{"formula": "gas-phase reaction MoCl5 + cyclo[OSiH2OSiH2OSiH2] → Mo(OSiH2OSiH2OSiH2Cl)Cl4", "case": "second reactant: a molecular model of a siloxane ring of three Si; surface modeled: silica", "xc": "r2SCAN-D4//ωB97X-D3(BJ)", "remark": "not checked against measurements", "enthalpy of the doublet transition state relative to the separated reactants at 298 K [kJ/mol]": 50.3}
{"formula": "the aqueous cleavage of the Si-N bond of Si(NH2)2F-NHSiH3 (a cluster model of silicon nitride) by water", "case": "no further explicit waters, etchant at 1 mol/L, associative path", "xc": "r2SCAN-D4/SMD//B3LYP-D4", "remark": "this method missed its lab check", "G(reactant complex) − G(separated reactants) at 25 °C [kJ/mol]": 6.4, "activation free energy ΔG‡ from the isolated reactants to TS1 at 25 °C (H transfer with formation of the Si-O bond) [kJ/mol]": 76.5, "G(first intermediate, adduct) − G(separated reactants) at 25 °C [kJ/mol]": -35.7, "Gibbs free energy of the second transition state (H transfer) relative to the separated reactants at 25 °C [kJ/mol]": 67.6, "Gibbs energy ΔG of the 2nd intermediate (addition complex) relative to the infinitely separated reactants at 25 °C [kJ/mol]": 27.2, "free energy of the third transition state (Si-N bond breaking) with respect to the isolated reactants at 25 °C [kJ/mol]": 32.5}
{"formula": "amorphous Si3N4 surface with 4.3 NH2 nm⁻² and 4.3 NH nm⁻²", "case": "TiCl4 adsorbed on a full inhibitor layer of acetylacetone (enol) (bound by Hacac + NH2* → C5H7O2* + NH3; 3.4 per nm²), 1.16 nm² of surface per supercell", "xc": "transition-state theory on ωB97M-V//r2SCAN+rVV10", "remark": "not checked against measurements; one patch of a glass that a learned potential made; the slab has a lower form; with estimated vibrations", "activation energy for molecular desorption from the Arrhenius equation at 250 °C [eV]": 0.89, "lg(k_des/s⁻¹), molecular desorption, T = 150 °C": 6.4, "lg(k_des/s⁻¹), molecular desorption, T = 250 °C": 8.4, "lg(k_des/s⁻¹), molecular desorption, T = 350 °C": 9.8}
{"formula": "W", "sg": "Im-3m", "case": "under [100] uniaxial tensile stress", "xc": "r²SCAN", "separation of the neighboring tungsten atoms pulled apart most under tensile loading to 0% strain [Å]": 3.167, "separation of the neighboring tungsten atoms pulled apart most under tensile loading to 1% strain [Å]": 3.199, "separation of the neighboring tungsten atoms pulled apart most under tensile loading to 2.5% strain [Å]": 3.246, "separation of the neighboring tungsten atoms pulled apart most under tensile loading to 5% strain [Å]": 3.325, "separation of the neighboring tungsten atoms pulled apart most under tensile loading to 7.5% strain [Å]": 3.404, "separation of the neighboring tungsten atoms pulled apart most under tensile loading to 10% strain [Å]": 3.484}